| Crystal | Space group | System | Method | min. optical phonon freq. at Γ (imag. as negative) [cm^-1] |
|---|---|---|---|---|
| Ti3S2Se4 | P-3m1 | on the lattice of Ge3S2Se4 | rVV10 | 20.86 |